| formula | space group | system | functional | remark | result | lab value |
|---|---|---|---|---|---|---|
| ordered BeS0.8Te0.2 | I-4m2, No. 119 | - | DFT-LDA | - | atomic volume 15 Å3/atom | - |
| TaRuCoZn | F-43m | - | PET-OMat-S (machine-learned potential) | - | min. optical phonon freq. at Γ (imag. as negative) 164.2 1/cm | - |
| AlBCr2 | P63/mmc, No. 194 | -1.6% [11-20] uniaxial strain | SevenNet-0 (machine-learned potential) | - | total energy per atom referenced to zero strain 1.117 meV atom⁻¹; σ_uniaxial (tensile > 0) -2.067 GPa | - |
| As2B3GaSb2 | Cm, No. 8 | +2% [010] uniaxial strain | r²SCAN | doubtful: differences from other cells or methods may come from unequal k-meshes, smearings or other settings; without LO-TO splitting | top zone-centre optical mode 623 1/cm | - |
| cubic antiperovskite Ca3GeO | - | +0.75% [001] uniaxial strain | BEEF-vdW | - | total energy per atom referenced to zero strain 0.356 meV atom⁻¹; σ_uniaxial (tensile > 0) 0.777 GPa | - |
| ordered W1.5Mo1.5Rh | P-4m2, No. 115 | - | GGA-PBEsol | - | min. optical phonon freq. at Γ (imag. as negative) 101.5 1/cm | - |
| GaN | - | sheared by +2.25% between the [1-100] and [11-20] axes | Stillinger-Weber (force field) | - | total energy per atom referenced to zero strain 1.936 meV atom⁻¹; shear stress σs 2.418 GPa | - |
| Cu2ZnSiSe2Te2 | Fmm2 | -1% uniaxial strain along [001] | r²SCAN | - | atomic volume 24 Å3/atom | - |
| HfPt2S8Zr | C2/m, No. 12 | - | DFT-LDA | doubtful: it includes the strain energy of another functional's geometry | formation enthalpy -1.1 eV per atom | - |
| DyNaS2 | R-3m, No. 166 | - | r²SCAN | - | D(E) averaged from about 0.2 eV below to about 0.2 eV above EF 1.081 states/eV per atom; Fermi-surface average of vF 0.635 10⁵ m/s; spin polarization near the Fermi level -100 %; max. atomic spin moment ms 4.883 μ_B | - |
| Ge2Pb | Imm2, No. 44 | - | vdW-DF3-opt1 | - | atomic volume 28 Å3/atom | - |
| Hf2Nb2CN3 | P4/mmm | - | r²SCAN-L | - | atomic volume 11 Å3/atom | - |
| CN3Ti2V2 | Pm, No. 6 | - | r²SCAN | - | ⟨dNN⟩ (Ti site, 6-fold coordination) 2.102 Å | - |
| GeMo3Si2 | P4/mmm, No. 123 | - | r²SCAN | - | atomic volume 14 Å3/atom | - |
| AlTa2W | P4/mmm, No. 123 | - | GGA-PBEsol | - | orientation-averaged ρλ product 15.51 10⁻¹⁶ Ω m²; basal-plane resistivity scaling figure of merit (ρ0λ) 13.57 10⁻¹⁶ Ω m²; ρλ figure of merit for c-axis transport 21.73 10⁻¹⁶ Ω m²; VRH Poisson's ratio 0.307; vL (polycrystal) 4.783 km s⁻¹; speed of sound (shear waves, polycrystal) 2.522 km s⁻¹ | - |
| Ti4C2SbTe | P-6m2 | - | GGA-PBEsol | - | Hill shear modulus 79.72 GPa; VRH-averaged elastic modulus E 203.5 GPa; C11 240.9 GPa; C12 131.1 GPa; C13 89.91 GPa; C33 262.2 GPa | - |
| Pb5S3Se2 | R-3m | - | GGA-PBEsol | - | min. optical phonon freq. at Γ (imag. as negative) 32.46 1/cm | - |
| BiO3Sb | Pna21, No. 33 | - | PBE0-1/3 | - | computed VBM–CBM gap 4.7 eV | - |
| full-Heusler MnRh2Sb | Fm-3m, No. 225 | - | HSE | doubtful: the cell is unstable against strain in DFT | bulk modulus B 177 GPa | - |
| LiNbO3-type ZnTiO3 | R3c | -3% biaxial strain in the (0001) plane | DD-r²SCANH | - | computed smallest valence-to-conduction band gap at the same k-point 4.954 eV | unstrained ZnTiO3 (R-3): band gap 3.1 eV |
| Ta2NbB6 | P6/mmm | - | rev-vdW-DF2 | doubtful: it includes the strain energy of another functional's geometry | formation enthalpy -0.7 eV per atom | - |
| Cu3Rh | Pmmm, No. 47 | using the AuCu3 cell parameters | PBEsol+SOC | - | D(E) averaged from about 0.2 eV below to about 0.2 eV above EF 0.992 states/eV per atom; max. atomic spin moment ms 0.044 μ_B | - |
| AgCuO10S4 | P-1, No. 2 | using the CuAgSe4O10 cell parameters | HSE06+D3(BJ) | - | magnetic moment per atom 0.0 μB/atom | - |
| HfRhNiSn | F-43m | - | GGA-PBEsol | - | atomic volume 16 Å3/atom | - |